Calculated properties

crystal; space group; system; theory; remark; result
Cd1 Hg1 S1 Te1; P3m1; [0001] axis strained uniaxially by +1.2%; PBEsol; -; volume 30 Å³/atom
Cu7 Ni1; Fm-3m; -; GFN1-xTB (tight binding); without LO-TO splitting; highest zone-center phonon frequency 160 cm-1